Formula; Space group; Case; Method; Result; measured
MnNb3C; No. 63; -; DFT (PBEsol); "ρ_calc 8.27 g/cm^3; decomposition energy ΔE_d (compound minus competing phases) 68 meV/atom; electronic density of states at the Fermi level N(E_F) 0.52 per eV per atom"; -
CrGa3Te6; No. 13; -; r2SCAN+rVV10; "ρ_calc 5.71 g/cm^3; decomposition energy ΔE_d (compound minus competing phases) 8 meV/atom; cohesive energy 3.18 eV per atom; electronic density of states at the Fermi level N(E_F) 0.07 per eV per atom"; -
Sm4EuNi3C; Cmcm; -; DFT (r2SCAN); "ρ_calc 7.76 g/cm^3; decomposition energy ΔE_d (compound minus competing phases) 46 meV/atom; electronic density of states at the Fermi level N(E_F) 0.57 per eV per atom"; -
ZnNiSb2O5; P21/c; -; r2SCAN+U+rVV10; "ρ_calc 5.11 g/cm^3; decomposition energy ΔE_d (compound minus competing phases) 120 meV/atom"; -
Pd2Au3; P-3m1; -; DFT (r2SCAN); "ρ_calc 16.20 g/cm^3; decomposition energy ΔE_d (compound minus competing phases) 47 meV/atom; cohesive energy 3.75 eV per atom; electronic density of states at the Fermi level N(E_F) 0.48 per eV per atom"; -
NiAs-type BiRh; No. 194; -; DFT (r2SCAN); "ρ_calc 12.32 g/cm^3; decomposition energy ΔE_d (compound minus competing phases) -27 meV/atom; cohesive energy 4.05 eV per atom; electronic density of states at the Fermi level N(E_F) 0.59 per eV per atom"; density = 12.65 g/cm³ (pycnometric)
WZn2O5; No. 2; -; DFT (r2SCAN); "ρ_calc 6.74 g/cm^3; decomposition energy ΔE_d (compound minus competing phases) 29 meV/atom; cohesive energy 5.13 eV per atom"; -
AlNiBa2N3; No. 61; -; DFT (r2SCAN); "ρ_calc 5.21 g/cm^3; decomposition energy ΔE_d (compound minus competing phases) 34 meV/atom; cohesive energy 4.70 eV per atom"; -
Sc5Ge2; R-3m; -; DFT (r2SCAN); "ρ_calc 4.23 g/cm^3; decomposition energy ΔE_d (compound minus competing phases) 187 meV/atom; cohesive energy 4.50 eV per atom; electronic density of states at the Fermi level N(E_F) 0.67 per eV per atom"; -
SnMgLa2Te6; No. 14; -; r2SCAN+rVV10; "ρ_calc 6.33 g/cm^3; decomposition energy ΔE_d (compound minus competing phases) 30 meV/atom; cohesive energy 4.09 eV per atom; electronic density of states at the Fermi level N(E_F) 0.15 per eV per atom"; -
Ge2TeS6; No. 14; -; r2SCAN+rVV10; "ρ_calc 3.36 g/cm^3; decomposition energy ΔE_d (compound minus competing phases) 20 meV/atom; cohesive energy 3.48 eV per atom"; -
AlSc2N3; No. 156; -; DFT (r2SCAN); "ρ_calc 3.97 g/cm^3; decomposition energy ΔE_d (compound minus competing phases) 42 meV/atom; cohesive energy 6.29 eV per atom; electronic density of states at the Fermi level N(E_F) 0.04 per eV per atom"; -
RuIn2O5; No. 2; -; DFT (r2SCAN); "ρ_calc 6.85 g/cm^3; decomposition energy ΔE_d (compound minus competing phases) 138 meV/atom; cohesive energy 4.63 eV per atom"; -
Ru2HfTe6; No. 7; -; r2SCAN+rVV10; "ρ_calc 8.36 g/cm^3; cohesive energy 4.46 eV per atom; electronic density of states at the Fermi level N(E_F) 0.051 per eV per atom"; -
ZnCu3TlS3; No. 25; -; DFT (r2SCAN); "ρ_calc 6.32 g/cm^3; decomposition energy ΔE_d (compound minus competing phases) 89 meV/atom; cohesive energy 3.39 eV per atom"; -
BiInLi2; No. 225; -; r2SCAN+rVV10; "ρ_calc 6.46 g/cm^3; decomposition energy ΔE_d (compound minus competing phases) 33 meV/atom; cohesive energy 2.50 eV per atom; electronic density of states at the Fermi level N(E_F) 0.05 per eV per atom"; -
TiMnH; P4/nmm; -; DFT (r2SCAN); "ρ_calc 5.17 g/cm^3; cohesive energy 3.72 eV per atom; electronic density of states at the Fermi level N(E_F) 0.494 per eV per atom"; -
Fe2NiSiO6; No. 67; -; r2SCAN+U; "ρ_calc 4.74 g/cm^3; decomposition energy ΔE_d (compound minus competing phases) 169 meV/atom"; -
Al3Co8Fe4P; No. 221; -; DFT (r2SCAN); "ρ_calc 7.45 g/cm^3; decomposition energy ΔE_d (compound minus competing phases) 3 meV/atom; cohesive energy 4.80 eV per atom; electronic density of states at the Fermi level N(E_F) 0.17 per eV per atom"; -
GeSi2H; No. 2; -; DFT (r2SCAN); "ρ_calc 2.96 g/cm^3; decomposition energy ΔE_d (compound minus competing phases) 47 meV/atom; cohesive energy 3.84 eV per atom"; -
Al2Co2Si; No. 60; ISPIN = 1; DFT (r2SCAN); "ρ_calc 5.35 g/cm^3; cohesive energy 4.57 eV per atom; electronic density of states at the Fermi level N(E_F) 0.274 per eV per atom"; -
SnAlNi3; No. 62; -; DFT (r2SCAN); "ρ_calc 7.81 g/cm^3; decomposition energy ΔE_d (compound minus competing phases) 70 meV/atom; cohesive energy 4.49 eV per atom; electronic density of states at the Fermi level N(E_F) 0.50 per eV per atom"; -
Zn2N; No. 166; -; DFT (r2SCAN); "ρ_calc 6.31 g/cm^3; decomposition energy ΔE_d (compound minus competing phases) 29 meV/atom; cohesive energy 2.57 eV per atom; electronic density of states at the Fermi level N(E_F) 0.06 per eV per atom"; -
VSb2Se7; C2/m; -; r2SCAN+rVV10; "ρ_calc 5.86 g/cm^3; decomposition energy ΔE_d (compound minus competing phases) 167 meV/atom; cohesive energy 3.18 eV per atom; electronic density of states at the Fermi level N(E_F) 0.57 per eV per atom"; -